pyrochlore Zr2Sm2O7(110) by r2SCAN meta-GGA (remark: on (110), C next to Zr, H to O) => energy of CH4's fragments side by side in the try's functional -1.20 eV